Q: What does LAK on r²SCAN geometries give for Te-substituted GaAs (F-43m, 3.7% Te occupancy on the As site, 8.1×10²⁰ cm⁻³) (periodic dopants in the neutral charge state, lattice vectors of the r2SCAN-relaxed undoped host, spin-orbit effects omitted) (remark: not checked against measurements; the sampled k-points may miss some valleys)?
A: The Fermi level above the conduction band edge is 0.587 eV.

Q: What does TASK on r²SCAN geometries give for Se-substituted InP (F-43m, 3.12% Se occupancy on the P site, 6.1×10²⁰ cm⁻³) (neutral dopants in a periodic supercell, lattice constants fixed at the undoped r2SCAN+rVV10 values, without SOC) (remark: not checked against measurements; the sampled k-points may miss some valleys)?
A: The Fermi level above the conduction band edge (undoped host with as many electrons in jellium) is 0.738 eV.

Task: estimate the r²SCAN result for Sb-substituted SiGe (F-43m, 3.12% Sb occupancy on the Si site, 7.3×10²⁰ cm⁻³) (atomically ordered alloy, neutral dopants on a regular lattice, r2SCAN cell of the dopant-free crystal, SOC off) (remark: not checked against measurements).
Answer: Fermi level above the conduction band edge (undoped host with as many electrons in rigid bands) 0.234 eV and density of states at the Fermi level (undoped host with as many electrons in rigid bands) 4.9e+21 per eV per cm³

Q: What does LAK on r²SCAN geometries give for SnO2:Nb (P42/mnm, 3.12% of Sn sites, [Nb] = 8.6×10²⁰ cm⁻³) (periodic dopants in the neutral charge state, lattice vectors of the r2SCAN-relaxed undoped host, spin-orbit effects omitted) (remark: not checked against measurements; dopant states pin the Fermi level, so the carrier count is an estimate)?
A: The Fermi level above the conduction band edge (undoped host with as many electrons in rigid bands) is 0.545 eV and the density of states at the Fermi level (undoped host with as many electrons in rigid bands) is 8.1e+20 per eV per cm³.

Task: estimate the TASK on r²SCAN geometries result for 4H-SiC (P63mc) with N on 2.78% of the C sites (1.3×10²¹ cm⁻³) (periodic array of neutral dopants, site beside 4 Si (hexagonal), at the undoped r2SCAN lattice, site symmetry 3m, no spin-orbit coupling) (remark: not checked against measurements; another form is close in energy, and other methods may prefer it).
Answer: Fermi level above the conduction band edge (undoped host with as many electrons in jellium) 0.433 eV

Task: estimate the LAK on r²SCAN geometries result for InGaZnO4 (space group R3m) doped with 1.4×10²¹ cm⁻³ W on 11.1% of the Ga sites (host crystal with unmixed Ga and Zn layers at its undoped r2SCAN lattice constants, regularly spaced neutral dopants on sites with mirror symmetry only, without spin-orbit effects) (remark: not checked against measurements; another form is close in energy, and other methods may prefer it).
Answer: Fermi level above the conduction band edge (undoped host with as many electrons in rigid bands) 1.309 eV and density of states at the Fermi level (undoped host with as many electrons in rigid bands) 2.1e+21 per eV per cm³

Task: estimate the HSE06 on r²SCAN geometries result for InGaZnO4 (space group R3m) doped with 3.1×10²¹ cm⁻³ Sb on 25% of the Zn sites (host crystal with unmixed Ga and Zn layers at its undoped r2SCAN lattice constants, regularly spaced neutral dopants on sites with mirror symmetry only, without spin-orbit effects) (remark: not checked against measurements).
Answer: Fermi level above the conduction band edge (undoped host with as many electrons in rigid bands) 2.006 eV and density of states at the Fermi level (undoped host with as many electrons in rigid bands) 3.2e+21 per eV per cm³

Q: What does LAK on r²SCAN geometries give for bulk ZnO (P63mc) in which niobium occupies 6.25% of the zinc positions (impurity density 2.6×10²¹ cm⁻³) (periodic dopants in the neutral charge state, lattice vectors of the r2SCAN-relaxed undoped host, spin-orbit effects omitted) (remark: not checked against measurements; the Fermi level is uncertain)?
A: The Fermi level above the conduction band edge is 1.658 eV.

Task: estimate the TASK on r²SCAN geometries result for ZnO (P63mc) with Ga on 1.39% of the Zn sites (5.9×10²⁰ cm⁻³) (periodic array of neutral dopants, at the undoped r2SCAN lattice, no spin-orbit coupling) (remark: not checked against measurements).
Answer: Fermi level above the conduction band edge 0.789 eV

Task: estimate the TASK on r²SCAN geometries result for the 3C polytype of SiC (F-43m) with antimony substituting for 3.7% of the carbon at a dopant density of 1.8×10²¹ cm⁻³ (periodic dopants in the neutral charge state, lattice vectors of the r2SCAN-relaxed undoped host, spin-orbit effects omitted) (remark: not checked against measurements).
Answer: Fermi level above the conduction band edge (undoped host with as many electrons in rigid bands) 0.761 eV and density of states at the Fermi level (undoped host with as many electrons in rigid bands) 4e+21 per eV per cm³

Q: What does r²SCAN give for InGaZnO4 (R3m) with Hf on 11.1% of the In sites (1.4×10²¹ cm⁻³) (crystal with Ga and Zn in separate layers, periodic array of neutral dopants, at the undoped r2SCAN lattice, site symmetry m, no spin-orbit coupling) (remark: not checked against measurements; another form is close in energy, and other methods may prefer it)?
A: The Fermi level above the conduction band edge is 1.288 eV.

Q: What does TASK on r²SCAN geometries give for SnO2:Ta (P42/mnm, 3.12% of Sn sites, [Ta] = 8.6×10²⁰ cm⁻³) (periodic dopants in the neutral charge state, lattice vectors of the r2SCAN-relaxed undoped host, spin-orbit effects omitted) (remark: not checked against measurements)?
A: The Fermi level above the conduction band edge (undoped host with as many electrons in rigid bands) is 1.036 eV and the density of states at the Fermi level (undoped host with as many electrons in rigid bands) is 1.5e+21 per eV per cm³.

Q: What does r²SCAN give for β-Ga2O3 (C2/m) with Hf on 4.17% of the Ga sites (1.6×10²¹ cm⁻³) (periodic array of neutral dopants, site beside 6 O, at the undoped r2SCAN lattice, site symmetry m, no spin-orbit coupling) (remark: not checked against measurements)?
A: The Fermi level above the conduction band edge (undoped host with as many electrons in jellium) is 1.364 eV.

Q: What does r²SCAN give for InGaZnO4 (R3m) with Lu on 25% of the Zn sites (3.1×10²¹ cm⁻³) (crystal with Ga and Zn in separate layers, periodic array of neutral dopants, at the undoped r2SCAN lattice, no spin-orbit coupling) (remark: not checked against measurements)?
A: The Fermi level above the conduction band edge (undoped host with as many electrons in jellium) is 1.997 eV.

Task: estimate the TASK on r²SCAN geometries result for Se-substituted GaAs (F-43m, 3.12% Se occupancy on the As site, 6.9×10²⁰ cm⁻³) (periodic dopants in the neutral charge state, lattice vectors of the r2SCAN-relaxed undoped host, spin-orbit effects omitted) (remark: not checked against measurements; the sampled k-points may miss some valleys).
Answer: Fermi level above the conduction band edge 0.669 eV

Q: What does HSE06 on r²SCAN geometries give for GaN (P63mc) with Sn on 2.78% of the Ga sites (1.2×10²¹ cm⁻³) (periodic array of neutral dopants, at the undoped r2SCAN lattice, no spin-orbit coupling) (remark: not checked against measurements)?
A: The Fermi level above the conduction band edge is 1.269 eV.